First-principles data

When the Σ65 (970)[001] symmetric tilt grain boundary in bcc W is calculated with r2SCAN, the min. W-W interatomic distance, d$_{min}$ is 2.48 angstrom.